First-principles data

- RhNaGeO4 [P2_1/m, #11], element: Na, temperature: 600, vacancies: 2: PET-MAD, by classical dynamics (remark: from a line fitted to a curved Arrhenius plot) Na diffusion activation energy Ea (2% of Na sites vacant, MD with a universal MLIP) 0.56 eV